Simulation summary

At the HISS level, the (110) surface of Cs2Pd3S4 (Fmmm) (10.8 Å film) (remark: doubtful: the run may have ended in a false, metastable or unconverged electronic or spin state) shows a calculated band gap E_g of 0.00 eV.
According to DFT-HSE06, the (11-20) surface of WMoCrC3 (P3m1) (5.7 Å film) has a calculated band gap E_g of 0.00 eV.